SrPd3Zn2 (P6/mmm), pair: Pd Zn; PET-MAD scaled to r2SCAN, in a cluster expansion on structures that the potential relaxed and DFT didn't (remark: or higher); complete disordering temperature (MLIP-based cluster expansion, scaled to DFT) 4000 K